Calculated properties

ordered PtSe0.5S1.5 [No. 164] by DFT-LDA (remark: doubtful: it includes the strain energy of another functional's geometry) → formation energy referenced to the P-3m1 phases of PtSe2 and PtS2 4.829 meV/atom